First-principles data

When US2O9 (P-1) is calculated with r2SCAN+rVV10, the lattice contribution to the thermal conductivity along a at 300 K (Boltzmann transport, r2SCAN functional) is 1.25 W/m·K, the r2SCAN lattice thermal conductivity κL in the b direction at 300 K from the phonon Boltzmann equation is 1.27 W/m·K, the c-axis lattice thermal conductivity at 300 K from the Boltzmann transport equation with r2SCAN is 1.49 W/m·K, the r2SCAN BTE mean free path Λ50 at 50% thermal conductivity accumulation at 300 K is 14.4 nm, the isotopically pure average lattice thermal conductivity at 300 K (r2SCAN, BTE) is 1.34 W/m·K and the four-phonon (4ph) share of scattering among the phonons responsible for heat transport at 300 K from the Peierls–Boltzmann equation in r2SCAN is 34.2 %.
We ran DFT-r2SCAN on ordered Ga0.2Al0.8Sb (Imm2) and found that its lattice contribution to the thermal conductivity along a at 300 K (Boltzmann transport, r2SCAN functional) is 42.77 W/m·K, its r2SCAN lattice thermal conductivity κL in the b direction at 300 K from the phonon Boltzmann equation is 32.91 W/m·K, its c-axis lattice thermal conductivity at 300 K from the Boltzmann transport equation with r2SCAN is 37.79 W/m·K, its r2SCAN BTE mean free path Λ50 at 50% thermal conductivity accumulation at 300 K is 671.6 nm, its isotopically pure average lattice thermal conductivity at 300 K (r2SCAN, BTE) is 38.67 W/m·K and its four-phonon (4ph) share of scattering among the phonons responsible for heat transport at 300 K from the Peierls–Boltzmann equation in r2SCAN is 15.6 %.
We ran DFT-r2SCAN on PrZnSbO (P4/nmm) and found that its lattice contribution to the thermal conductivity along a at 300 K (Boltzmann transport, r2SCAN functional) is 4.43 W/m·K, its r2SCAN lattice thermal conductivity κL in the b direction at 300 K from the phonon Boltzmann equation is 4.43 W/m·K, its c-axis lattice thermal conductivity at 300 K from the Boltzmann transport equation with r2SCAN is 1.88 W/m·K, its r2SCAN BTE mean free path Λ50 at 50% thermal conductivity accumulation at 300 K is 13.2 nm, its isotopically pure average lattice thermal conductivity at 300 K (r2SCAN, BTE) is 3.60 W/m·K and its four-phonon (4ph) share of scattering among the phonons responsible for heat transport at 300 K from the Peierls–Boltzmann equation in r2SCAN is 12.0 %.
When MgIn2N2 (R-3m) is calculated with DFT-r2SCAN, the lattice contribution to the thermal conductivity along a at 300 K (Boltzmann transport, r2SCAN functional) is 9.87 W/m·K, the r2SCAN lattice thermal conductivity κL in the b direction at 300 K from the phonon Boltzmann equation is 9.87 W/m·K, the c-axis lattice thermal conductivity at 300 K from the Boltzmann transport equation with r2SCAN is 9.24 W/m·K, the r2SCAN BTE mean free path Λ50 at 50% thermal conductivity accumulation at 300 K is 34.7 nm, the isotopically pure average lattice thermal conductivity at 300 K (r2SCAN, BTE) is 9.68 W/m·K and the four-phonon (4ph) share of scattering among the phonons responsible for heat transport at 300 K from the Peierls–Boltzmann equation in r2SCAN is 7.0 %.
We ran r2SCAN+rVV10 on YAsTe (Pnma) and found that its lattice contribution to the thermal conductivity along a at 300 K (Boltzmann transport, r2SCAN functional) is 5.33 W/m·K, its r2SCAN lattice thermal conductivity κL in the b direction at 300 K from the phonon Boltzmann equation is 7.24 W/m·K, its c-axis lattice thermal conductivity at 300 K from the Boltzmann transport equation with r2SCAN is 4.22 W/m·K, its r2SCAN BTE mean free path Λ50 at 50% thermal conductivity accumulation at 300 K is 28.5 nm, its isotopically pure average lattice thermal conductivity at 300 K (r2SCAN, BTE) is 5.69 W/m·K and its four-phonon (4ph) share of scattering among the phonons responsible for heat transport at 300 K from the Peierls–Boltzmann equation in r2SCAN is 5.0 %.
When CeHf7O16 (P1) is calculated with DFT-r2SCAN, the lattice contribution to the thermal conductivity along a at 300 K (Boltzmann transport, r2SCAN functional) is 6.12 W/m·K, the r2SCAN lattice thermal conductivity κL in the b direction at 300 K from the phonon Boltzmann equation is 6.21 W/m·K, the c-axis lattice thermal conductivity at 300 K from the Boltzmann transport equation with r2SCAN is 5.90 W/m·K, the r2SCAN BTE mean free path Λ50 at 50% thermal conductivity accumulation at 300 K is 54.7 nm, the isotopically pure average lattice thermal conductivity at 300 K (r2SCAN, BTE) is 5.91 W/m·K and the four-phonon (4ph) share of scattering among the phonons responsible for heat transport at 300 K from the Peierls–Boltzmann equation in r2SCAN is 3.5 %.
When ScIn3S6 (R3) is calculated with DFT-r2SCAN, the lattice contribution to the thermal conductivity along a at 300 K (Boltzmann transport, r2SCAN functional) is 2.61 W/m·K, the r2SCAN lattice thermal conductivity κL in the b direction at 300 K from the phonon Boltzmann equation is 2.61 W/m·K, the c-axis lattice thermal conductivity at 300 K from the Boltzmann transport equation with r2SCAN is 3.11 W/m·K, the r2SCAN BTE mean free path Λ50 at 50% thermal conductivity accumulation at 300 K is 56.1 nm, the isotopically pure average lattice thermal conductivity at 300 K (r2SCAN, BTE) is 2.78 W/m·K and the four-phonon (4ph) share of scattering among the phonons responsible for heat transport at 300 K from the Peierls–Boltzmann equation in r2SCAN is 7.0 %.
When CdGeO3 ilmenite (R-3) is calculated with DFT-r2SCAN, the lattice contribution to the thermal conductivity along a at 300 K (Boltzmann transport, r2SCAN functional) is 9.61 W/m·K, the r2SCAN lattice thermal conductivity κL in the b direction at 300 K from the phonon Boltzmann equation is 9.61 W/m·K, the c-axis lattice thermal conductivity at 300 K from the Boltzmann transport equation with r2SCAN is 7.35 W/m·K, the r2SCAN BTE mean free path Λ50 at 50% thermal conductivity accumulation at 300 K is 61.0 nm, the isotopically pure average lattice thermal conductivity at 300 K (r2SCAN, BTE) is 9.00 W/m·K and the four-phonon (4ph) share of scattering among the phonons responsible for heat transport at 300 K from the Peierls–Boltzmann equation in r2SCAN is 6.0 %.
We ran DFT-r2SCAN on La3AlO6 (Cmc21) and found that its lattice contribution to the thermal conductivity along a at 300 K (Boltzmann transport, r2SCAN functional) is 2.85 W/m·K, its r2SCAN lattice thermal conductivity κL in the b direction at 300 K from the phonon Boltzmann equation is 2.26 W/m·K, its c-axis lattice thermal conductivity at 300 K from the Boltzmann transport equation with r2SCAN is 4.16 W/m·K, its r2SCAN BTE mean free path Λ50 at 50% thermal conductivity accumulation at 300 K is 37.2 nm, its isotopically pure average lattice thermal conductivity at 300 K (r2SCAN, BTE) is 3.09 W/m·K and its four-phonon (4ph) share of scattering among the phonons responsible for heat transport at 300 K from the Peierls–Boltzmann equation in r2SCAN is 7.4 %.
When Ca3Lu4O9 (R3) is calculated with DFT-r2SCAN, the lattice contribution to the thermal conductivity along a at 300 K (Boltzmann transport, r2SCAN functional) is 3.18 W/m·K, the r2SCAN lattice thermal conductivity κL in the b direction at 300 K from the phonon Boltzmann equation is 3.18 W/m·K, the c-axis lattice thermal conductivity at 300 K from the Boltzmann transport equation with r2SCAN is 3.76 W/m·K, the r2SCAN BTE mean free path Λ50 at 50% thermal conductivity accumulation at 300 K is 53.7 nm, the isotopically pure average lattice thermal conductivity at 300 K (r2SCAN, BTE) is 3.37 W/m·K and the four-phonon (4ph) share of scattering among the phonons responsible for heat transport at 300 K from the Peierls–Boltzmann equation in r2SCAN is 9.6 %.
When BaGa(BO3)F2 (P-62c) is calculated with DFT-r2SCAN, the lattice contribution to the thermal conductivity along a at 300 K (Boltzmann transport, r2SCAN functional) is 2.56 W/m·K, the r2SCAN lattice thermal conductivity κL in the b direction at 300 K from the phonon Boltzmann equation is 2.56 W/m·K, the c-axis lattice thermal conductivity at 300 K from the Boltzmann transport equation with r2SCAN is 2.54 W/m·K, the r2SCAN BTE mean free path Λ50 at 50% thermal conductivity accumulation at 300 K is 18.0 nm, the isotopically pure average lattice thermal conductivity at 300 K (r2SCAN, BTE) is 2.59 W/m·K and the four-phonon (4ph) share of scattering among the phonons responsible for heat transport at 300 K from the Peierls–Boltzmann equation in r2SCAN is 8.9 %.
When Al2BiP (I-42d) is calculated with r2SCAN+rVV10, the lattice contribution to the thermal conductivity along a at 300 K (Boltzmann transport, r2SCAN functional) is 24.11 W/m·K, the r2SCAN lattice thermal conductivity κL in the b direction at 300 K from the phonon Boltzmann equation is 24.11 W/m·K, the c-axis lattice thermal conductivity at 300 K from the Boltzmann transport equation with r2SCAN is 20.39 W/m·K, the r2SCAN BTE mean free path Λ50 at 50% thermal conductivity accumulation at 300 K is 754.1 nm, the isotopically pure average lattice thermal conductivity at 300 K (r2SCAN, BTE) is 22.87 W/m·K and the Γ_4ph/Γ_total of heat-carrying phonons (r2SCAN+vdW, 300 K) is 9.5 %.